formula & symmetry & case & method & remark & result \\
\hline
F6InTl & R-3 & - & GGA-PBEsol & - & lattice constant a 5.333 Å; lattice constant c 14.97 Å; density 5.853 g/cm³; mean distance to the nearest neighbour 2.097 Å \\
B4CrMoNb4 & P4/m & - & r2SCAN+rVV10 & - & density of states within about 0.2 eV of the Fermi level 0.316 states/eV per atom \\
NbS8SnTi2 & P3m1 & - & r2SCAN-L & - & density of states within about 0.4 eV of the Fermi level 0.323 states/eV per atom \\
Pb2SSnSrTe3 & Pm & under uniaxial strain of -1% in the [100] direction & LAK & - & calculated smallest direct gap 1.167 eV \\
C2FeLiO6 & R-3 & - & vdW-DF-C09 & not the ground state & magnetic moment 0.50 μB per atom \\
Cd3Hg2Se4Te & Imm2 & - & r2SCAN meta-GGA & - & formation energy -0.51 eV per atom \\
TaMo2S3Se3 & Cm & +1% biaxial strain in the (001) plane & rev-vdW-DF2 & - & density of states within about 0.2 eV of the Fermi level 0.375 states/eV per atom; energy relative to the unstrained cell 1.269 meV/atom; mean in-plane stress, positive in tension 1.167 GPa \\
Al5Co4Ta & P4/mmm & +1% (001) biaxial strain & DFT-LDA & - & density of states within about 0.2 eV of the Fermi level 0.539 states/eV per atom \\
CaO6Y2Zr & R3 & +4.5% [0001]/[11-20] shear strain & HSE06 hybrid DFT & - & calculated smallest direct gap 6.399 eV; energy relative to the unstrained cell 5.871 meV/atom; shear stress 2.975 GPa \\
Cu3Se2Tl & C2/m & +1.5% (001) biaxial strain & r2SCAN50 & - & volume 20.6 Å³ per atom \\
AuO2Rh & R-3m & +1.8% [1-100]/[0001] shear strain & GGA-PBEsol & doubtful & hole mass (harmonic mean over directions) 2.208 m_e \\
mu-Co6Ta7 & - & - & EAM (force field) & - & volume 14.6 Å³ per atom \\